Computed values

SiO2 [P3121], α-quartz structure, in tension along [10-10], other stresses relaxed / r2SCAN meta-GGA (remark: on a coarse k-mesh that may miss the band edges) / Eg at the highest stress reached with r2SCAN 1.52 eV
isolated neutral Zn–Rh atom pair, lowest electronic state found, classical scattering, repulsive part of the potential, Zn projectile on a stationary Rh target, lab-frame energy / scalar-relativistic r2SCAN (remark: not checked against measurements) / nuclear stopping cross-section Sn(E) at E = 164 eV 322 eV Å² / nuclear stopping cross-section Sn(E) at E = 491 eV 609 eV Å² / nuclear stopping cross-section Sn(E) at E = 1635 eV 1110 eV Å² / nuclear stopping cross-section Sn(E) at E = 4906 eV 1830 eV Å²